HfO2 (space group Pca21), C on O's site next to Si on Hf's site, charge +2, at a 4-fold site of O, C1 symmetry by PBEsol at r²SCAN's lattice (remark: the structure may be metastable in r2SCAN) → shortest C–O bond length at the defect (96-site supercell, single k-point) 1.449 Å, mean bond length d_Si–O from the defect Si to its 3 nearest O atoms (96-atom host supercell, 1×1×1 k-mesh) 1.687 Å
clean TiN(100) surface, C atom (in C5O5W; bonded to O and W; one of 5 alike) of the adsorbed product of the step W(CO)6 → W(CO)5* + CO*, areal coverage of 0.86 per square nanometer by r²SCAN+rVV10 (remark: the program warned about the relaxation's electronic state; the product may have lower forms) → C–O bond length 1.19 Å, C–W bond length 1.98 Å, height h above the top non-H atom of the adsorbate-free slab 2.7 Å